| Formula | Space group | System | Method | Result |
|---|---|---|---|---|
| YBiO2F2 | P-4m2 | - | PBE0-1/3 | calculated largest energy gap near the Fermi level 4.512 eV; calculated energy gap between occupied and unoccupied states 4.512 eV |
| Pd1 Ti1 | P4/mmm, No. 123 | (110) slab, 9.9 Å film | PBEsol+DMFT | largest screened d-shell local moment in the paramagnetic phase 0.717 Bohr magnetons; largest instantaneous d-shell magnetic moment 1.786 Bohr magnetons; effective mass enhancement 1.516 |